DFT results

SrMo2O4 [P4/mmm] | r2SCAN+rVV10 | formation energy from the elements -2.4 eV/atom